Simulation summary

With rev-vdW-DF2//r2SCAN+rVV10, we obtain for SiMe3Cl adsorbed on aminated monoclinic HfO2(001), with 3.8 bridging NH2 and 3.8 bridging OH per nm² (coverage 0.95 per nm², intact) (remark: not checked against measurements; the surface is metastable, as it has a lower form; at best metastable, as a reacted form is lower in r2SCAN+rVV10) an adsorption energy (negative if bound) of -0.43 eV.

Calculations on adsorbed SOCl2 on the Si0.5Ge0.5(100)-2×1 surface with singly H-terminated dimers (one H per dimer atom) (coverage 0.82 per nm², intact) with RPBE-D3//r2SCAN+rVV10 (remark: not checked against measurements; one random arrangement of the alloy; at best metastable, as a reacted form is lower in r2SCAN+rVV10) yield an adsorption energy (negative if bound) of -0.33 eV.